{"formula": "TiVN2", "sg": "Pmm2", "case": "+2% biaxial strain in the (010) plane, other dimensions held", "xc": "r2SCAN meta-GGA", "average distance from each atom to its closest neighbor [Å]": 2.113, "min. V–1NN distance [Å]": 2.098, "longest V–neighbour distance in the first coordination sphere [Å]": 2.126}
{"formula": "GaAl4Sb5", "sg": "Imm2", "case": "+1.5% biaxial strain in the (100) plane, other dimensions held", "xc": "DFT (PBEsol)", "average distance from each atom to its closest neighbor [Å]": 2.686, "min. Ga–1NN distance [Å]": 2.678, "longest Ga–neighbour distance in the first coordination sphere [Å]": 2.684}
{"formula": "InAl3", "sg": "P-6m2", "case": "on the lattice of CdAl3", "xc": "DFT (PBEsol)", "average distance from each atom to its closest neighbor [Å]": 2.813, "mean distance d_avg of the 12 nearest atoms from the In site [Å]": 2.994}
{"formula": "Ge7SiC8", "sg": "P3m1, #156", "case": "+1.6% biaxial (0001) strain at constant perpendicular cell length", "xc": "rev-vdW-DF2", "average distance from each atom to its closest neighbor [Å]": 1.906, "min. Si–1NN distance [Å]": 1.855, "longest Si–neighbour distance in the first coordination sphere [Å]": 1.909}
{"formula": "Sn2SeS", "case": "freestanding sheet, cell parameters taken from Ge2SeS", "xc": "DFT-LDA", "average distance from each atom to its closest neighbor [Å]": 2.630, "z_max − z_min of the atomic positions [Å]": 3.451, "mean distance d_avg of the 5 nearest atoms from the Sn site [Å]": 2.799}
{"formula": "chromium manganese telluride CrMnTe2", "sg": "P-3m1, #164", "case": "cell parameters taken from CrFeTe2", "xc": "DFT (PBEsol)", "average distance from each atom to its closest neighbor [Å]": 2.664, "mean distance d_avg of the 8 nearest atoms from the Mn site [Å]": 2.664}
{"formula": "yttrium scandium aluminum nitride Y2Sc3AlN6", "sg": "P3m1, #156", "case": "+1.5% biaxial (0001) strain at constant perpendicular cell length", "xc": "DFT-LDA", "average distance from each atom to its closest neighbor [Å]": 2.261, "min. N–1NN distance [Å]": 2.169, "longest N–neighbour distance in the first coordination sphere [Å]": 2.368}
{"formula": "Ni3Co3P2As4", "sg": "Cm, #8", "case": "+1.6% biaxial (010) strain at constant perpendicular cell length", "xc": "DFT (PBEsol)", "average distance from each atom to its closest neighbor [Å]": 2.252, "min. As–1NN distance [Å]": 2.269, "longest As–neighbour distance in the first coordination sphere [Å]": 2.483}
{"formula": "ReHfS2Se2", "sg": "P-6m2, #187", "case": "+3.6% biaxial (0001) strain at constant perpendicular cell length", "xc": "rev-vdW-DF2", "average distance from each atom to its closest neighbor [Å]": 2.576, "min. Se–1NN distance [Å]": 2.673, "longest Se–neighbour distance in the first coordination sphere [Å]": 2.673}
{"formula": "PtSnSe2S2", "case": "freestanding sheet, in-plane strain: +3%, biaxial", "xc": "DFT (PBEsol)", "average distance from each atom to its closest neighbor [Å]": 2.487, "z_max − z_min of the atomic positions [Å]": 3.007, "min. Pt–1NN distance [Å]": 2.421, "longest Pt–neighbour distance in the first coordination sphere [Å]": 2.521}
{"formula": "Si5GeN8", "sg": "Pm, #6", "case": "+4.5% biaxial (001) strain at constant perpendicular cell length", "xc": "DFT (PBE)", "average distance from each atom to its closest neighbor [Å]": 1.789, "min. N–1NN distance [Å]": 1.751, "longest N–neighbour distance in the first coordination sphere [Å]": 1.900}
{"formula": "Ta2Ir3Pt3B2", "sg": "P4mm", "case": "on the lattice of Hf2Ir3Pt3B2", "xc": "DFT (PBE)", "average distance from each atom to its closest neighbor [Å]": 2.217, "mean first-shell distance ⟨R⟩ for the Ta site [Å]": 2.980}
{"formula": "hafnium niobium titanium oxide HfNbTi2O8", "sg": "Pmmm, #47", "case": "-3.6% biaxial (001) strain at constant perpendicular cell length", "xc": "r2SCAN meta-GGA", "average distance from each atom to its closest neighbor [Å]": 1.943, "min. O–1NN distance [Å]": 1.872, "longest O–neighbour distance in the first coordination sphere [Å]": 2.019}
{"formula": "tantalum carbide", "sg": "Fm-3m, #225", "case": "cell parameters taken from ZrC", "xc": "DFT-LDA", "average distance from each atom to its closest neighbor [Å]": 2.321, "mean distance d_avg of the 6 nearest atoms from the Ta site [Å]": 2.321}
{"formula": "tungsten molybdenum oxide WMo3O12", "sg": "Pm, #6", "case": "+4.5% biaxial (001) strain at constant perpendicular cell length", "xc": "rev-vdW-DF2", "average distance from each atom to its closest neighbor [Å]": 1.790, "min. Mo–1NN distance [Å]": 1.683, "longest Mo–neighbour distance in the first coordination sphere [Å]": 2.304}
{"formula": "platinum palladium nickel silicide PtPd2Ni3Si3", "sg": "Amm2, #38", "case": "applied [010]–[001] shear of +1.12%", "xc": "DFT (PBE)", "average distance from each atom to its closest neighbor [Å]": 2.372, "min. Pd–1NN distance [Å]": 2.446, "longest Pd–neighbour distance in the first coordination sphere [Å]": 2.784}
{"formula": "K3Cl2Br", "sg": "P-6m2, #187", "case": "cell parameters taken from Rb3Cl2Br", "xc": "DFT (PBE)", "average distance from each atom to its closest neighbor [Å]": 3.388, "mean distance d_avg of the 6 nearest atoms from the K site [Å]": 3.408}
{"formula": "SiGeC14", "sg": "Imm2, #44", "case": "+1.5% biaxial (100) strain at constant perpendicular cell length", "xc": "DFT (PBE)", "average distance from each atom to its closest neighbor [Å]": 1.615, "min. Si–1NN distance [Å]": 1.768, "longest Si–neighbour distance in the first coordination sphere [Å]": 1.824}
{"formula": "TiSe2", "case": "sheet, on the lattice of TiS2", "xc": "DFT (PBEsol)", "average distance from each atom to its closest neighbor [Å]": 2.514, "z_max − z_min of the atomic positions [Å]": 3.208, "mean distance d_avg of the 3 nearest atoms from the Se site [Å]": 2.514}
{"formula": "lithium orthovanadate", "sg": "Pmn2_1, #31", "case": "+1.5% biaxial (001) strain at constant perpendicular cell length", "xc": "DFT (PBEsol)", "average distance from each atom to its closest neighbor [Å]": 1.814, "min. V–1NN distance [Å]": 1.715, "longest V–neighbour distance in the first coordination sphere [Å]": 1.724}
{"formula": "Cd4PTe2Br", "sg": "Pmm2", "case": "+2.4% uniaxial strain along [100], other dimensions held", "xc": "DFT (PBE)", "average distance from each atom to its closest neighbor [Å]": 2.671, "min. Te–1NN distance [Å]": 2.787, "longest Te–neighbour distance in the first coordination sphere [Å]": 2.994}
{"formula": "InGa4Al3N8", "sg": "Cm", "case": "+3% uniaxial strain along [001], other dimensions held", "xc": "DFT (PBE)", "average distance from each atom to its closest neighbor [Å]": 1.964, "min. Al–1NN distance [Å]": 1.933, "longest Al–neighbour distance in the first coordination sphere [Å]": 1.964}
{"formula": "PbSi4C2Ge3", "sg": "R3m, #160", "case": "+2.4% biaxial (0001) strain at constant perpendicular cell length", "xc": "rev-vdW-DF2", "average distance from each atom to its closest neighbor [Å]": 2.184, "min. Pb–1NN distance [Å]": 2.549, "longest Pb–neighbour distance in the first coordination sphere [Å]": 2.549}
{"formula": "Pb2AsTaO6", "sg": "Amm2, #38", "case": "cell parameters taken from Pb2SbTaO6", "xc": "DFT (PBEsol)", "average distance from each atom to its closest neighbor [Å]": 1.949, "mean distance d_avg of the 6 nearest atoms from the As site [Å]": 2.200}